BLYP+D3(BJ) predicts that the point defect V$_{Zn}^{0}$ in ZnO (P4$_2$/mnm) (under +3% of biaxial strain in the (001) plane, 32-atom cell, O-rich) (remark: doubtful: it includes the strain energy of another functional's geometry) has a formation enthalpy of 2.95 eV.

DFT-LDA predicts that orthorhombic NiGe (Pnma) (remark: doubtful: it includes the strain energy of another functional's geometry) has a heat of formation of -0.30 eV atom⁻¹.

LAK gives the point defect Al$_{Si}$ (site 3 of 4) in TiPdNi$_2$Si$_4$ (Pm) (25% Al) an electronic density of states near the Fermi level (within about 0.4 eV) of 0.554 states/eV per atom.

DFT-LDA predicts that B2 TiRu(110) (Pm$\bar{3}$m) (12.9 Å film) (remark: doubtful: it includes the strain energy of another functional's geometry) has a surface energy of 3.02 J/m^2.

AM05 gives AuPt(110) (P4/mmm) (7.9 Å film) an electronic density of states near the Fermi level (within about 0.2 eV) of 1.516 states/eV per atom.

DFT-LDA gives MnAuZn$_2$(110) (P4/mmm) (5.9 Å film) (remark: doubtful: it includes the strain energy of another functional's geometry) a surface energy of 2.02 J/m^2.

HSE06 hybrid DFT predicts that a freestanding sheet of ZrSnS$_4$ (P2/m) (4 layers) has a calculated band-gap energy of 0.81 eV.

GGA-PBE gives ordered Hf$_{0.5}$Ti$_{0.5}$O$_2$(001) (C2/m) (6.5 Å film) a VBM depth below vacuum of 6.65 eV.

GGA-PBEsol predicts that B33 ZrNi(001) (Cmcm) (10.2 Å film) has an electronic density of states near the Fermi level (within about 0.2 eV) of 0.870 states/eV per atom.

PW91 predicts that rock-salt HfN(001) (9.0 Å film) has a workfunction of 2.26 eV. In experiments on HfN (Fm-3m), the work function is 3.7 eV.

DFT-LDA gives CoFe (C2/m) an electronic density of states near the Fermi level (within about 0.4 eV) of 0.792 states/eV per atom, a spin polarization near the Fermi level of -60.80 % and a maximum local spin moment of 2.764 Bohr magnetons. Measurements on Fe0.5Co0.5 (B2, Pm-3m) find an ordered moment of 3 μB (for Fe, ordered alloy, approximate value, polarised neutron diffraction).

PBE+D3 predicts that the point defect V$_{Se}^{0}$ (next to 3 Cd and 1 Zn) in ZnCd$_2$Se$_2$Te (P3m1) (24-atom cell, from the pure elements) (remark: doubtful: it includes the strain energy of another functional's geometry) has a formation enthalpy of 2.93 eV.

SCAN predicts that ordered Ge$_{0.5}$Si$_{0.5}$O$_2$(110) (I4$_1$md) (8.6 Å film) has an electron affinity of 5.33 eV.

GGA-PBEsol gives N substituting for C (site 2 of 8) in SnSi7C8 (Pm) (6.25% N) a calculated largest E$_g$ near the Fermi energy of 1.403 eV and a calculated HOMO-LUMO gap of 0.000 eV.

GGA-PBE gives C$_2$Si(11$\bar{2}$0) (P3m1) (7.4 Å film) a surface energy of 2.10 J/m^2.

HSEsol gives the point defect C$_{Ge}$ in GeSi$_2$ (P$\bar{3}$m1) (1 in 8) a calculated largest E$_g$ near the Fermi energy of 0.682 eV and a calculated HOMO-LUMO gap of 0.682 eV.

PBE+D3(BJ) gives a sheet of SnPt4Se10 (C2/m) (1 layer) a cleavage energy E$_{cl}$ of 0.55 J/m^2.

PBE0@PBE gives B$_2$AlN$_3$(100) (I$\bar{4}$m2) (8.2 Å film) a VBM depth below vacuum of 6.86 eV.

AM05 gives the point defect F$_{O}$ (site 2 of 2) in NaLiNb$_2$O$_6$ (R3) (8.33% F) (remark: doubtful: the run may have ended in a false, metastable or unconverged electronic or spin state) a calculated largest E$_g$ near the Fermi energy of 3.208 eV and a calculated HOMO-LUMO gap of 0.000 eV.

r2SCAN+rVV10 predicts that PdCuSi$_3$Ge (R3m) has a calculated band-gap energy of 0.00 eV.

MACE-MPA-0 (machine-learned potential) gives BeAlGaO$_4$ (P2$_1$/m) a shear sound speed (polycrystalline) of 4.043 km s⁻¹ and a Θ$_D$ (elastic) of 604.0 K.

r2SCAN meta-GGA predicts that the (11-20) surface of Mg2Sn2As3 (R3m) (8.1 Å film) has a VBM depth below vacuum of 4.48 eV.

rev-vdW-DF2 predicts that the point defect V$_{S}^{0}$ in ordered MoS$_{0.5}$Te$_{1.5}$ (P3m1) (24-atom cell) has a mean outward relaxation of the nearest neighbours around the defect of 0.016 Å and a maximum host-atom displacement Δr$_{max}$ of 0.116 Å.

GGA-PBE predicts that MnNbAs$_2$(10$\bar{1}$0) (P$\bar{3}$m1) (9.3 Å film) has an electronic density of states near the Fermi level (within about 0.2 eV) of 0.746 states/eV per atom, a spin polarization near the Fermi level of -33.75 % and a maximum local spin moment of 3.289 Bohr magnetons.